Computed values

1. CsAgSrCl4 in P21/m: r²SCAN+rVV10 minimum Ag–Cl interatomic distance 2.46 angstrom, minimum Sr–Cl interatomic distance 2.89 angstrom, minimum Cs–Cl interatomic distance 3.28 angstrom
2. calcium platinum indium silicide (Ca2Pt3InSi4) in P-4m2: r2SCAN meta-GGA minimum Pt–Si interatomic distance 2.37 angstrom, minimum In–Si interatomic distance 2.63 angstrom, minimum Ca–Si interatomic distance 3.17 angstrom
3. strontium lanthanum fluoride (SrLa5F17) in Cm: r2SCAN meta-GGA minimum La–F interatomic distance 2.37 angstrom, minimum Sr–F interatomic distance 2.50 angstrom
4. potassium uranium tin selenide (K3USn2Se6) in C2/m: r²SCAN+rVV10 minimum U–Se interatomic distance 2.78 angstrom, minimum Sn–Se interatomic distance 2.99 angstrom, minimum K–Se interatomic distance 3.24 angstrom
5. AuY4Te2Se in P2/m: r²SCAN+rVV10 minimum Y–Au interatomic distance 2.87 angstrom, minimum Y–Se interatomic distance 2.91 angstrom, minimum Y–Te interatomic distance 3.09 angstrom
6. V2MnRh9 intermetallic in P4/mmm: r2SCAN meta-GGA minimum V–Rh interatomic distance 2.60 angstrom, Rh–Rh nearest-neighbor distance 2.65 angstrom, minimum Mn–Rh interatomic distance 2.68 angstrom
7. Y5Si3N9 in Cmce: r2SCAN meta-GGA minimum Si–N interatomic distance 1.69 angstrom, minimum Y–N interatomic distance 2.22 angstrom
8. Ba2Pt2In intermetallic in C2/c: r2SCAN meta-GGA Pt–Pt nearest-neighbor distance 2.77 angstrom, minimum Pt–In interatomic distance 2.82 angstrom, minimum Ba–Pt interatomic distance 3.30 angstrom
9. Sr2Pd3Al4Si in P-4m2: r2SCAN meta-GGA minimum Pd–Al interatomic distance 2.55 angstrom, minimum Al–Si interatomic distance 2.58 angstrom, minimum Sr–Al interatomic distance 3.31 angstrom
10. CmRe2O8 in Fm-3m: r2SCAN meta-GGA minimum Re–O interatomic distance 1.75 angstrom, Cm–O nearest-neighbor distance 2.43 angstrom
11. Ba5Pd2Ag intermetallic in I4/mcm: r2SCAN meta-GGA Pd–Pd nearest-neighbor distance 2.91 angstrom, minimum Ba–Pd interatomic distance 3.35 angstrom, minimum Ba–Ag interatomic distance 3.70 angstrom
12. TiIrSi in P-62m: r2SCAN meta-GGA minimum Ir–Si interatomic distance 2.39 angstrom, minimum Ti–Si interatomic distance 2.67 angstrom
13. Sr2Re6S11 in R-3c: r2SCAN meta-GGA minimum Re–S interatomic distance 2.38 angstrom, minimum Sr–S interatomic distance 3.02 angstrom
14. zirconium molybdenum antimonide (ZrMoSb4) in Cm: r2SCAN meta-GGA minimum Mo–Sb interatomic distance 2.80 angstrom, Sb–Sb nearest-neighbor distance 2.83 angstrom, minimum Zr–Sb interatomic distance 2.97 angstrom
15. thallium actinium plutonium selenide (Tl3AcPu2Se6) in C2/m: r²SCAN+rVV10 minimum Pu–Se interatomic distance 2.93 angstrom, minimum Ac–Se interatomic distance 3.08 angstrom, minimum Tl–Se interatomic distance 3.25 angstrom
16. iron nickel iridium silicide (Fe4NiIrSi2) in P-4m2: r2SCAN meta-GGA Fe–Fe nearest-neighbor distance 2.44 angstrom, minimum Fe–Ni interatomic distance 2.44 angstrom, minimum Fe–Si interatomic distance 2.45 angstrom, minimum Ir–Si interatomic distance 2.51 angstrom
17. copper zinc oxide (Cu2ZnO4) in Pbcm: r2SCAN meta-GGA minimum Cu–O interatomic distance 1.81 angstrom, minimum Zn–O interatomic distance 2.09 angstrom
18. B8O in Pm: r2SCAN meta-GGA minimum B–O interatomic distance 1.45 angstrom, B–B nearest-neighbor distance 1.68 angstrom
19. Ta6Ga5 in P63/mmc: r2SCAN meta-GGA minimum Ta–Ga interatomic distance 2.69 angstrom
20. Sr2PdGa3 intermetallic in P-6m2: r2SCAN meta-GGA Ga–Ga nearest-neighbor distance 2.50 angstrom, minimum Pd–Ga interatomic distance 2.50 angstrom, minimum Sr–Ga interatomic distance 3.38 angstrom
21. NaTl2SrBr5 in Cmc21: r²SCAN+rVV10 minimum Na–Br interatomic distance 2.74 angstrom, minimum Sr–Br interatomic distance 3.01 angstrom, minimum Tl–Br interatomic distance 3.23 angstrom
22. RhPdGe in Pnma: r2SCAN meta-GGA minimum Rh–Ge interatomic distance 2.41 angstrom, minimum Pd–Ge interatomic distance 2.56 angstrom
23. Bi2PbK7B15O30 in R32: r2SCAN meta-GGA minimum B–O interatomic distance 1.34 angstrom, minimum Bi–O interatomic distance 2.34 angstrom, minimum Pb–O interatomic distance 2.57 angstrom, minimum K–O interatomic distance 2.75 angstrom
24. Cs3Ba(AsO4)2 in C2/m: r2SCAN meta-GGA minimum As–O interatomic distance 1.69 angstrom, minimum Ba–O interatomic distance 2.63 angstrom, minimum Cs–O interatomic distance 2.94 angstrom
25. thallium tin sulfide (Tl2SnS3) in P-1: r²SCAN+rVV10 minimum Sn–S interatomic distance 2.35 angstrom, minimum Tl–S interatomic distance 3.01 angstrom
26. calcium palladium germanide (Ca4PdGe3) in Pmm2: r2SCAN meta-GGA minimum Pd–Ge interatomic distance 2.47 angstrom, Ge–Ge nearest-neighbor distance 2.60 angstrom, minimum Ca–Ge interatomic distance 3.07 angstrom
27. yttrium zirconium arsenide (YZrAs2) in R-3m: r2SCAN meta-GGA minimum Zr–As interatomic distance 2.76 angstrom, minimum Y–As interatomic distance 2.87 angstrom
28. Ni3Ir intermetallic in Pmm2: r2SCAN meta-GGA Ni–Ni nearest-neighbor distance 2.50 angstrom, minimum Ni–Ir interatomic distance 2.53 angstrom
29. La2NiPd3Sn4 intermetallic in P-4m2: r2SCAN meta-GGA minimum Ni–Sn interatomic distance 2.61 angstrom, minimum Pd–Sn interatomic distance 2.61 angstrom, minimum La–Ni interatomic distance 3.43 angstrom
30. barium nickel silicide (Ba2NiSi3) in Fmmm: r2SCAN meta-GGA minimum Ni–Si interatomic distance 2.31 angstrom, minimum Ba–Si interatomic distance 3.44 angstrom
31. thallium yttrium fluoride (Tl5YF8) in I-4: r2SCAN meta-GGA minimum Y–F interatomic distance 2.28 angstrom, minimum Tl–F interatomic distance 2.53 angstrom
32. scandium zirconium gold nitride (ScZr2AuN) in P4/mmm: r2SCAN meta-GGA minimum Sc–N interatomic distance 2.19 angstrom, minimum Zr–N interatomic distance 2.22 angstrom, minimum Zr–Au interatomic distance 3.12 angstrom